Calculated properties

According to PET-MAD-S 1.6 (machine-learned potential), In2Al2As3P in R3m has a V/N of 24.9 Å³/atom.